Computed values

Mo (space group Im-3m), lead as a solute on the (110) face, Pb atom adsorbed at the step, Pb–Pb spacing 8.1 Å along it, steps running along [1-11] between 11.5 Å terraces on non-reconstructed vicinal (5 4 -1)
functional: DFT-PBEsol
vertical position with respect to the bulk-terminated step edge (positive upward): 0.18 angstrom
in-plane offset Δx from the unrelaxed step edge in the step-down direction: 2.63 angstrom
shortest Pb-Mo interatomic distance: 2.90 angstrom

Co (space group Fm-3m), copper as a solute on the (111) face, Cu dopant occupying a surface Co lattice site at the step foot, one dopant per 7.3 Å step length, non-reconstructed (332) vicinal slab, 11.3 Å terraces, close-packed B-step with a triangular microfacet
functional: DFT-PBEsol
vertical position with respect to the bulk-terminated step edge (positive upward): -1.95 angstrom
in-plane offset Δx from the unrelaxed step edge in the step-down direction: 0.77 angstrom
shortest Cu-Co interatomic distance: 2.41 angstrom

Cu (space group Fm-3m), adsorbed atomic I on the (111) surface, unreconstructed, with the A step (close-packed, with a square microfacet), on the vicinal (557) surface with terraces 12.4 Å wide, one I per 7.6 Å of step, with I at the step, in an fcc hollow, bonded to 1 Cu of the step's edge and 2 Cu of the terrace
functional: DFT-PBEsol
vertical position with respect to the bulk-terminated step edge (positive upward): 2.12 angstrom
in-plane offset Δx from the unrelaxed step edge in the step-down direction: -1.25 angstrom
shortest I-Cu interatomic distance: 2.56 angstrom